At the r²SCAN+rVV10 level, Pt8Sn (I4/mmm) shows an E_form of -0.18 eV per atom.

According to optB88-vdW, InSnAu2 (Fm-3m, #225) has an E_form of -0.08 eV per atom.

According to DFT-r2SCAN, HfNb2AlC4 (Pmmm) has an E_form of -0.55 eV per atom.

According to LDA (VWN), ZnO (R3m) has a calculated band gap of 0.71 eV. Experimentally, ZnO (wurtzite, P63mc) has a band gap of 3.37 eV.

According to PET-MAD-S 1.6 (machine-learned potential), BiKSeTe (R3m, #160) has a volume of 33.9 Å3/atom.

At the DFT-r2SCAN level, GaCd2AgTe4 (I-42m, #121) (+1% biaxial strain in the (001) plane, other dimensions held) shows a calculated band gap of 0.86 eV.

According to DFT-PBEsol, Zn3Mg2Te5 (I-4m2, #119) has a lowest zone-center optical phonon frequency (negative if imaginary) of 31.47 cm^-1, an ε_∞ (isotropic average) of 7.514, an isotropically averaged refractive index n(λ → ∞) of 2.741 and a birefringence (n_e − n_o) of -0.039.

At the SCAN level, copper(I) arsenide (Cu3As) (Pm-3m, #221) shows a calculated band gap of 0.78 eV.

At the DFT-PBEsol level, Ga8P7As (P3m1, #156) (remark: without LO-TO splitting) shows a top zone-centre optical mode of 383 cm^-1.

According to DFT-r2SCAN, dihafnium selenide (Hf2Se) (P63/mmc, #194) has a lattice parameter a of 3.444 Å, a cell parameter along the c axis of 12.20 Å, a ρ of 11.56 g/cm^3 and a mean nearest-neighbour distance of 2.752 Å. In the lab, it shows a = 3.44, c = 12.32 Å (anti-2Ha-NbS2 type).

According to DFT-r2SCAN, Na6OSe2 (P-3m1, #164) has a static relative permittivity of 14.0.

According to DFT-PBEsol, Ga5As4Sb (I-4m2, #119) has an E_form of -0.26 eV per atom.

At the EAM (force field) level, AuAg9 (P4/mmm, #123) shows an elastic constant C44 of 46.64 GPa, a Poisson's ratio (Voigt–Reuss–Hill average) of 0.368, an isotropic aggregate V_P of 3.604 km/s, a transverse elastic wave velocity in the polycrystal of 1.647 km/s and a Debye temperature from elastic constants of 214.8 K.

According to DFT-r2SCAN, InGa4Sb5 (R3m) has a lattice parameter a of 4.396 Å, a cell parameter along the c axis of 53.94 Å, a ρ of 5.532 g/cm^3, a mean nearest-neighbour distance of 2.669 Å, a minimum distance from Ga to its nearest neighbors of 2.648 Å and a d_max from Ga to its first coordination shell of 2.680 Å.

According to MACE-MPA-0 (machine-learned potential), In3BNP3 (Cm, #8) has a bulk modulus B of 45 GPa.

At the DFT-r2SCAN level, Hg5Mg2Se2Te5 (R3m, #160) shows an E_form of -0.49 eV per atom.